La2Pd6B (P-3m1), (0001) surface, 15.9 Å film by GAM → work function Φ 3.69 eV
CaMnRuSi2 (I-4m2, tetragonal), (100) surface plane, 7.9 Å film by HSE06 → work function Φ 3.94 eV
MnRh2Al (Fm-3m, cubic), (110) surface plane, 4.2 Å film by r2SCAN+rVV10 → work function Φ 4.74 eV
MgTaRh2 (I4/mmm, tetragonal), (100) surface plane, 6.3 Å film by HSE06 → work function Φ 4.41 eV
Pt2CuZn (I4/mmm), (100) surface, 4.0 Å film by SOGGA → work function Φ 5.20 eV
La6CuSe5 (C2/m, monoclinic), (010) surface plane, 12.7 Å film by r²SCAN → work function Φ 2.56 eV
BaRu2As2, (101) surface slab, about 8 Å thick (on the ordered crystal's own axes), with P for the outermost As by BLYP → work function Φ 3.70 eV
Ni2Cu2Al3 (R3m, rhombohedral), (11-20) surface plane, 5.4 Å film by PBEsol → work function Φ 4.41 eV
FeCuO3 (R-3, rhombohedral), (0001) surface plane, 9.1 Å film by r²SCAN (remark: not the ground state) → work function Φ 5.23 eV
Zr3Mn2Zn (P4/mmm, tetragonal), (110) surface plane, 9.0 Å film by MS1 → work function Φ 4.00 eV
MgSc5Se6 (C2/m, monoclinic), (010) surface plane, 5.7 Å film by HSE06 → work function Φ 2.84 eV
Sr4Au2N (I4/mmm, tetragonal), (100) surface plane, 12.6 Å film by BEEF-vdW → work function Φ 2.77 eV